Computed values

At the optB88-vdW level, Y2Mg3Cd5 (Amm2, No. 38) shows a density of states within about 0.2 eV of the Fermi level of 0.559 states/eV per atom. According to LDA, AgCu2AuSn2 (I4mm, No. 107) has a density of states within about 0.2 eV of the Fermi level of 0.303 states/eV per atom. According to GGA-PBEsol, CuMgSe2 (R3m, No. 160) (uniaxially strained by +2% along [0001], zero transverse strain) has a density of states within about 0.2 eV of the Fermi level of 0.593 states/eV per atom, a mean Fermi velocity of 3.489 10⁵ m/s, an energy relative to the unstrained cell of 2.262 meV/atom and a uniaxial stress, positive in tension of 1.711 GPa. According to LDA (VWN), an atomically thin sheet of HfNbSe4 (uniaxial strain ε_yy = +1%, y in-plane and ⊥ shortest lattice vector) has a density of states within about 0.2 eV of the Fermi level of 0.434 states/eV per atom. According to GGA-PBEsol, CuCdS2 (P-4m2, No. 115) (at the lattice parameters of CuZnS2) has a density of states within about 0.2 eV of the Fermi level of 0.644 states/eV per atom and a mean Fermi velocity of 3.559 10⁵ m/s. At the r²SCAN level, an atomically thin sheet of NbW3S8 shows a density of states within about 0.2 eV of the Fermi level of 0.280 states/eV per atom. According to r²SCAN, Zr6CO (P312, No. 149) has a density of states within about 0.2 eV of the Fermi level of 0.539 states/eV per atom. At the revTPSS level, Sn5Ge4Si (Cm) (+1% uniaxial strain along [010]) shows a density of states within about 0.2 eV of the Fermi level of 0.068 states/eV per atom, an energy relative to the unstrained cell of 0.616 meV/atom and a uniaxial stress, positive in tension of 0.728 GPa.